PBE+D3(BJ) predicts that the (110) surface of GeO2 (space group C2221) (4.4 Å film) (remark: doubtful: it includes the strain energy of another functional's geometry) has a surface energy of 0.42 J/m2. PET-OMAD-S (machine-learned potential) gives the monoclinic GaAl(100) surface (space group C2/m, no. 12) (4.7 Å film) a surface energy of 0.65 J/m2. MACE-MPA-0 (machine-learned potential) predicts that the orthorhombic La2Ni2Ga3Al(100) surface (space group Cmmm, no. 65) (6.4 Å film) has a surface energy of 1.11 J/m2. PBE+D3(BJ) predicts that the trigonal MgZnO2(11-20) surface (space group P3m1, no. 156) (9.9 Å film) (remark: doubtful: it includes the strain energy of another functional's geometry) has a surface energy of 1.39 J/m2.